Simulation summary

Task: estimate the r²SCAN+U, with HSE06's ε∞ result for rhombohedral AlMo(BO₃)₂ (R3̄).
Answer: low-frequency dielectric constant 7.7

Q: What does r2SCAN meta-GGA give for tetragonal ScTaO₄ (I4₁md)?
A: The low-frequency dielectric constant is 39.1.

Q: What does r2SCAN meta-GGA give for monoclinic BeAl₂HfN₄ (Pc)?
A: The low-frequency dielectric constant is 11.5.

Task: estimate the r2SCAN meta-GGA result for orthorhombic NaGaTe₂ (Cmc2₁).
Answer: low-frequency dielectric constant 10.2

Task: estimate the HSE06 hybrid DFT result for orthorhombic BaCO₃ (Pmmn).
Answer: low-frequency dielectric constant 17.3
Experimentally, BaCO3 (witherite, Pnma) has a static permittivity of 8.53 (at 1 MHz).

Q: What does HSEsol give for PbLa2Se4 (I-42d)?
A: The low-frequency dielectric constant is 40.2.

Task: estimate the r²SCAN+rVV10 result for monoclinic InSi₂P (P2₁).
Answer: low-frequency dielectric constant 13.9

Task: estimate the r²SCANh result for monoclinic HfW₂O₈ (C2/c).
Answer: low-frequency dielectric constant 14.8

Task: estimate the r2SCAN meta-GGA result for monoclinic CaAlO(BO₃) (C2/c).
Answer: low-frequency dielectric constant 6.8

Q: What does r2SCAN meta-GGA give for triclinic BaGa₃AlThN₆ (P1)?
A: The low-frequency dielectric constant is 18.6.

Q: What does r2SCAN meta-GGA give for HfZr7O16 (I-4m2)?
A: The low-frequency dielectric constant is 59.5.

Task: estimate the r²SCAN+U, with HSE06's ε∞ result for LTT La₂NiO₄.
Answer: low-frequency dielectric constant 25.3

Task: estimate the HSE06 hybrid DFT result for ferroelectric LiNbO₃ (R3c).
Answer: low-frequency dielectric constant 34.8
In the lab, LiNbO3 (R3c) shows a static permittivity of 28 (single crystal, along polar axis).

Task: estimate the HSE06 hybrid DFT result for rhombohedral NaLuO₂ (R3̄m).
Answer: low-frequency dielectric constant 13.4

Task: estimate the r2SCAN meta-GGA result for YTiTaO6 (Pna21).
Answer: low-frequency dielectric constant 42.7
In the lab, YTiTaO6 (Pbcn) shows a static permittivity of 22.1 (ceramic, microwave frequency).

Q: What does r²SCAN, with HSE06's ε∞ give for orthorhombic BaGd₂O₄ (Pnma)?
A: The low-frequency dielectric constant is 20.2.

Q: What does r2SCAN meta-GGA give for monoclinic Cs₃Nb₂SbO₆F₆ (P2/c)?
A: The low-frequency dielectric constant is 35.7.

Task: estimate the r²SCANh result for orthorhombic Ga₂Al₆P₆S₃ (Cmc2₁).
Answer: low-frequency dielectric constant 8.8

Task: estimate the r²SCANh result for trigonal CdTiMoO₆ (P3).
Answer: low-frequency dielectric constant 24.1

Task: estimate the r²SCANh result for orthorhombic LiSi₂As₃ (Cmc2₁).
Answer: low-frequency dielectric constant 11.0

Q: What does r2SCAN meta-GGA give for orthorhombic Ca₃Ti₂O₇ (Pbcn)?
A: The low-frequency dielectric constant is 50.8.
Experiment gives Ca3Ti2O7 (Cmc21) a static permittivity of 46 (ceramic, at microwave frequency).

Task: estimate the r2SCAN meta-GGA result for monoclinic Sm₅TaMoO₁₂ (C2).
Answer: low-frequency dielectric constant 15.9

Q: What does PBEsol+U give for triclinic Mn₃TiO₈ (P1̄)?
A: The low-frequency dielectric constant is 27.5.

Task: estimate the r2SCAN meta-GGA result for rhombohedral Na₃AlF₆ (R3).
Answer: low-frequency dielectric constant 5.7
Measurements on Na3AlF6 (P21/c) find a static permittivity of 6 (bulk value).